Simulation summary

DFT-PBEsol gives MnFeSSe [#160] (-1.2% (10-10) biaxial strain) a density of states within about 0.2 eV of the Fermi level of 0.505 states/eV per atom, a mean Fermi velocity of 3.074 10⁵ m/s, a spin polarisation near the Fermi level of 41.95 %, a largest spin moment on one atom of 3.296 μB, an energy relative to the unstrained cell of 2.378 meV/atom and a mean in-plane stress, positive in tension of -2.194 GPa. WC gives MnFeCo2 [I-4m2] (on the lattice of MnFePt2) a density of states within about 0.2 eV of the Fermi level of 1.555 states/eV per atom, a mean Fermi velocity of 1.612 10⁵ m/s, a spin polarisation near the Fermi level of -24.44 % and a largest spin moment on one atom of 3.188 μB. DFT-PBEsol gives Ni3PtGe2Si2 [#6] a density of states within about 0.2 eV of the Fermi level of 0.296 states/eV per atom. DFT-PBE predicts that CoAg2Cu5 intermetallic [#156] (uniaxial strain ε = -1.5% along [1-100]) has a density of states within about 0.2 eV of the Fermi level of 0.489 states/eV per atom, a spin polarisation near the Fermi level of -36.29 %, a largest spin moment on one atom of 1.726 μB, an energy relative to the unstrained cell of 1.319 meV/atom and a uniaxial stress, positive in tension of -1.994 GPa. DFT-PBE gives Mo6CoIr intermetallic [#200] (+1.5% (111) biaxial strain) a density of states within about 0.2 eV of the Fermi level of 1.245 states/eV per atom, a spin polarisation near the Fermi level of -11.52 %, a largest spin moment on one atom of 1.235 μB, an energy relative to the unstrained cell of 7.000 meV/atom and a mean in-plane stress, positive in tension of 5.038 GPa. rev-vdW-DF2+U predicts that Mg2FeClBr5 [P3m1] has a density of states within about 0.2 eV of the Fermi level of 0.297 states/eV per atom, a spin polarisation near the Fermi level of -100 % and a largest spin moment on one atom of 3.672 μB. DFT-r2SCAN predicts that Mn2Fe3Co3 intermetallic [#25] (ε = +3.6% along [100], all other strain components zero) has a density of states within about 0.2 eV of the Fermi level of 0.936 states/eV per atom, a spin polarisation near the Fermi level of -53.51 % and a largest spin moment on one atom of 3.042 μB. PBE+D3(BJ)-ATM predicts that zirconium silicate [#123] (remark: doubtful) has a density of states within about 0.2 eV of the Fermi level of 0.027 states/eV per atom. GFN1-xTB (tight binding) gives 1T-titanium diselenide (at 3 gigapascals) (remark: doubtful: it relaxed to a cell whose proportions differ from the given one's by over 8%) a density of states within about 0.2 eV of the Fermi level of 2.155 states/eV per atom and a mean Fermi velocity of 0.561 10⁵ m/s. DFT-r2SCAN predicts that the titanium molybdenum germanide TiMoGe [#160] has a density of states within about 0.2 eV of the Fermi level of 0.851 states/eV per atom and a mean Fermi velocity of 3.495 10⁵ m/s. DFT-PBEsol gives In2NSb [#8] (uniaxial strain ε = -1.2% along [100]) (remark: doubtful: the average over energy may be far from the value at the Fermi level itself, and can even change the other way) a density of states within about 0.2 eV of the Fermi level of 0.186 states/eV per atom. r2SCAN+rVV10 predicts that PNiSe3 [#12] (at 4.5 gigapascals) has a density of states within about 0.2 eV of the Fermi level of 0.634 states/eV per atom.